Computed values

Q: What does GFN1-xTB (tight binding) give for Si in Ia3̄, cubic?
A: The calculated electronic band gap is 0.00 eV.
Experiment gives it a band gap of 0.03 eV (BC8, direct).